[BLYP] InMn2Rh3 in P4/mmm, #123, uniaxial strain ∥ [001]: -1.6%: net magnetic moment μ = 1.38 μB/atom